First-principles data

FeSn2 in I4/mcm, Ti substituting for Fe, 12.5% Ti
functional: PBEsol
remark: not the ground state
density of states within about 0.4 eV of the Fermi energy: 0.655 states/eV per atom
degree of spin polarisation around EF: -29.76 %
total spin moment per cell: 9.814 Bohr magnetons
largest local magnetic moment (spin contribution): 1.878 Bohr magnetons